Computed values

According to r2SCAN, an H atom (of a hydroxyl; nearest O at 0.990 and 1.66 Å; its O has Zn at 2.01 Å (which has 4 O), Ga at 2.09 Å (5 O), In at 2.25 Å (6 O)) at interstitial H (charge -1; as a hydroxyl; nearest metals Zn at 2.4 Å, Ga at 2.4 Å, Ga at 2.5 Å, Ga at 2.6 Å and In at 2.7 Å) in a-InGaZnO4 (low density, 5.53 g/cc) (remark: such values missed their lab check, which had only other elements; a learned potential made the glass; metals trap two of the electrons, and in HSE06 such forms are almost never as stable as charge +1; includes a lasting rearrangement of the glass) has a ²H NMR quadrupolar coupling parameter C_Q of 0.208 MHz and a quadrupolar asymmetry of 0.05.
At the LAK on r2SCAN geometries level, an H atom (of a hydroxyl; nearest O at 0.971 and 2.18 Å; its O has Zn at 2.05 Å (which has 4 O), In at 2.10 Å (6 O), In at 2.54 Å (6 O)) at interstitial H (charge +1; as a hydroxyl; nearest metals Zn at 2.2 Å, Zn at 2.5 Å, In at 2.6 Å, In at 2.7 Å and Ga at 2.9 Å) in amorphous In-Ga-Zn oxide (In:Ga:Zn = 5:1:6) (remark: such values missed their lab check, which had only other elements; a learned potential made the glass) shows a ²H NMR quadrupolar coupling parameter C_Q of 0.283 MHz and a quadrupolar asymmetry of 0.01.
According to HSE06 on r2SCAN geometries, an H atom (of a hydroxyl; nearest O at 0.966 and 2.44 Å; its O has Ga at 1.96 Å (which has 5 O), Zn at 2.21 Å (5 O)) at interstitial H (charge -1; as a hydroxyl; nearest metals Ga at 2.4 Å, Zn at 2.6 Å, In at 2.9 Å, Zn at 3.0 Å and Zn at 3.0 Å) in amorphous In-Ga-Zn oxide (In:Ga:Zn = 1:3:2) (remark: such values missed their lab check, which had only other elements; a learned potential made the glass; metals trap two of the electrons, and in HSE06 such forms are almost never as stable as charge +1; includes a lasting rearrangement of the glass) has a ²H NMR quadrupolar coupling parameter C_Q of 0.301 MHz and a quadrupolar asymmetry of 0.08.
According to HSE06 on r2SCAN geometries, an H atom (of a hydroxyl; nearest O at 0.966 and 2.62 Å; its O has Zn at 1.91 Å (which has 4 O), Zn at 2.05 Å (5 O)) at interstitial H (charge -1; as a hydroxyl; nearest metals Zn at 2.5 Å, Zn at 2.6 Å, Ga at 2.9 Å, In at 3.4 Å and Ga at 3.5 Å) in amorphous In-Ga-Zn oxide (In:Ga:Zn = 1:1:2) (remark: such values missed their lab check, which had only other elements; a learned potential made the glass; metals trap two of the electrons, and in HSE06 such forms are almost never as stable as charge +1) has a ²H NMR quadrupolar coupling parameter C_Q of 0.305 MHz and a quadrupolar asymmetry of 0.06.
According to r2SCAN, an H atom (of a hydroxyl; nearest O at 0.994 and 1.72 Å; its O has Ga at 1.89 Å (which has 4 O), In at 2.17 Å (6 O)) at interstitial H (charge +1; as a hydroxyl; nearest metals Ga at 2.4 Å, In at 2.5 Å, Ga at 2.7 Å, Ga at 2.8 Å and In at 3.2 Å) in a-In–Ga–Zn–O with cation ratio In:Ga:Zn = 2:2:1 (remark: such values missed their lab check, which had only other elements; a learned potential made the glass) has a ²H NMR quadrupolar coupling parameter C_Q of 0.207 MHz and a quadrupolar asymmetry of 0.10.
According to LAK on r2SCAN geometries, an H atom (neighbours In at 1.80 Å (which has 4 O); nearest O at 2.62 and 2.65 Å) at interstitial H (charge -1; as H on metal; nearest metals In at 1.8 Å, Ga at 2.4 Å, In at 2.6 Å, In at 3.2 Å and Zn at 3.4 Å) in a-In–Ga–Zn–O with cation ratio In:Ga:Zn = 2:1:1 (remark: such values missed their lab check, which had only other elements; a learned potential made the glass; usually not the lowest form at this charge; includes a lasting rearrangement of the glass) has a ²H NMR quadrupolar coupling parameter C_Q of 0.054 MHz and a quadrupolar asymmetry of 0.10.
According to HSE06 on r2SCAN geometries, an H atom (neighbours Zn at 1.68 Å (which has 3 O), In at 1.98 Å (5 O); nearest O at 2.44 and 2.72 Å) at interstitial H (charge -1; as H on metal; nearest metals Zn at 1.7 Å, In at 2.0 Å, In at 2.6 Å, Zn at 3.0 Å and Ga at 3.1 Å) in a-In–Ga–Zn–O with cation ratio In:Ga:Zn = 1:2:1 (remark: such values missed their lab check, which had only other elements; a learned potential made the glass; usually not the lowest form at this charge) has a ²H NMR quadrupolar coupling parameter C_Q of 0.046 MHz and a quadrupolar asymmetry of 0.62.
At the LAK on r2SCAN geometries level, an H atom (of a hydroxyl; nearest O at 0.983 and 1.73 Å; its O has In at 2.07 Å (which has 5 O), In at 2.26 Å (7 O)) at interstitial H (charge -1; as a hydroxyl; nearest metals In at 2.4 Å, In at 2.5 Å, In at 2.9 Å, Ga at 2.9 Å and Ga at 3.3 Å) in amorphous In-Ga-Zn oxide (In:Ga:Zn = 3:1:1) (remark: such values missed their lab check, which had only other elements; a learned potential made the glass; metals trap two of the electrons, and in HSE06 such forms are almost never as stable as charge +1) shows a ²H NMR quadrupolar coupling parameter C_Q of 0.238 MHz and a quadrupolar asymmetry of 0.11.
According to HSE06 on r2SCAN geometries, an H atom (of a hydroxyl; nearest O at 0.970 and 2.47 Å; its O has Zn at 2.02 Å (which has 4 O), In at 2.13 Å (5 O), In at 2.38 Å (5 O)) at interstitial H (charge +1; as a hydroxyl; nearest metals Zn at 2.5 Å, In at 2.5 Å, Zn at 2.7 Å, In at 2.8 Å and Ga at 3.5 Å) in a-In–Ga–Zn–O with cation ratio In:Ga:Zn = 3:1:2 (remark: such values missed their lab check, which had only other elements; a learned potential made the glass; includes a lasting rearrangement of the glass) has a ²H NMR quadrupolar coupling parameter C_Q of 0.288 MHz and a quadrupolar asymmetry of 0.05.
At the LAK on r2SCAN geometries level, an H atom (neighbours Zn at 1.59 Å (which has 4 O); nearest O at 2.61 and 2.66 Å) at interstitial H (charge -1; as H on metal; nearest metals Zn at 1.6 Å, Ga at 2.6 Å, Zn at 2.6 Å, Zn at 3.0 Å and Ga at 3.1 Å) in amorphous Ga-Zn oxide (Ga:Zn = 1:1) (remark: such values missed their lab check, which had only other elements; a learned potential made the glass; usually not the lowest form at this charge) shows a ²H NMR quadrupolar coupling parameter C_Q of 0.065 MHz and a quadrupolar asymmetry of 0.04.
At the LAK on r2SCAN geometries level, an H atom (neighbours In at 1.86 Å (which has 5 O), In at 2.24 Å (5 O); nearest O at 2.53 and 2.82 Å) at interstitial H (charge -1; as H on metal; nearest metals In at 1.9 Å, In at 2.2 Å, In at 2.5 Å, In at 3.4 Å and In at 3.6 Å) in a-In–Ga–Zn–O with cation ratio In:Ga:Zn = 10:1:1 (remark: such values missed their lab check, which had only other elements; a learned potential made the glass; usually not the lowest form at this charge; includes a lasting rearrangement of the glass) shows a ²H NMR quadrupolar coupling parameter C_Q of 0.048 MHz and a quadrupolar asymmetry of 0.21.
At the LAK on r2SCAN geometries level, an H atom (of a hydroxyl; nearest O at 0.992 and 1.70 Å; its O has In at 2.11 Å (which has 4 O), In at 2.18 Å (6 O)) at an O vacancy holding two H (charge +2; as one H on metal and a hydroxyl; the missing O was bonded to 2 In and 2 Zn; nearest metals Zn at 1.9 Å, In at 2.0 Å, In at 2.3 Å, Zn at 3.0 Å and Zn at 3.5 Å) in amorphous In-Zn-O with In:Zn = 1:2 (remark: such values missed their lab check, which had only other elements; a learned potential made the glass) shows a ²H NMR quadrupolar coupling parameter C_Q of 0.210 MHz and a quadrupolar asymmetry of 0.07.
At the LAK on r2SCAN geometries level, an H atom (of a hydroxyl; nearest O at 0.984 and 1.87 Å; its O has Ga at 1.86 Å (which has 4 O), Zn at 1.99 Å (4 O)) at interstitial H (charge -1; as a hydroxyl; nearest metals Ga at 2.4 Å, Zn at 2.5 Å, Zn at 2.5 Å, Ga at 2.8 Å and In at 3.0 Å) in amorphous In-Ga-Zn oxide (In:Ga:Zn = 1:4:1) (remark: such values missed their lab check, which had only other elements; a learned potential made the glass; it may ionize in a larger cell; metals trap two of the electrons, and in HSE06 such forms are almost never as stable as charge +1) shows a ²H NMR quadrupolar coupling parameter C_Q of 0.231 MHz and a quadrupolar asymmetry of 0.09.